Simulation summary

compound	space group	system	measured	method	remark	result
ScVMo2	P2/m	-	-	r²SCAN	-	mean density of states in a window of roughly ±0.2 eV centred on EF 0.921 states/eV per atom; mean Fermi velocity ⟨vF⟩ 4.000 10⁵ m/s
CuTi	P-6m2	P = 5 GPa	-	RPBE	-	mean density of states in a window of roughly ±0.2 eV centred on EF 1.159 states/eV per atom; mean Fermi velocity ⟨vF⟩ 2.763 10⁵ m/s
Al2As3Ga	Imm2	-	-	PET-MAD-S 1.6 (machine-learned potential)	-	cell volume per atom 22.9 Å^3/atom
ordered W0.75Mo0.25Se3	P4	P = 4 GPa	-	PBE+D3(BJ)	-	lattice constant a 6.255 Å; lattice constant c 9.903 Å; ρ_calc 6.836 g/cm³; average nearest-neighbor distance ⟨dNN⟩ 2.360 Å; min. W–1NN distance 2.266 Å; maximum first-shell bond length around tungsten 2.453 Å
SnSiGe2	P3m1	+2% biaxial strain in the (0001) plane	-	PW91+SOC	-	mean density of states in a window of roughly ±0.2 eV centred on EF 0.079 states/eV per atom
Ca4HfN4	P-1	(100) biaxial strain, ε = +2%	-	PBEsol	-	average electron effective mass 0.38 m_0
MgO	Fm-3m	+2% uniaxial deformation along [111]	unstrained MgO (cubic, Fm-3m): static permittivity = 10	PBEsol	-	static dielectric constant 10.5
ordered Sn0.25Si0.75	P-4m2	-	-	PET-OMat-S (machine-learned potential)	-	Voigt–Reuss–Hill shear modulus 42.34 GPa; Hill-averaged Young's modulus 105.5 GPa; elastic stiffness coefficient c11 132.2 GPa; elastic stiffness coefficient c12 28.27 GPa; elastic stiffness coefficient c13 48.72 GPa; elastic stiffness coefficient c33 108.4 GPa
CsGaTe2	C2/c	(010) biaxial strain, ε = -3%	-	PBEsol	-	maximum first-shell bond length around gallium 2.642 Å; perpendicular strain ε⊥ along the (010) normal 3.031 %
As2Cl2SnV	P2/m	P = 0.5 GPa	-	rVV10	-	net magnetization 0.14 μB/atom
NaLiFe2As2	P4mm	-	-	PBEsol	-	cell volume per atom 16.1 Å^3/atom
AlGaSrTe4	I222	-	-	MACE-MPA-0 (machine-learned potential)	without LO-TO splitting	maximum zone-center phonon frequency (no LO-TO splitting) 292 cm⁻¹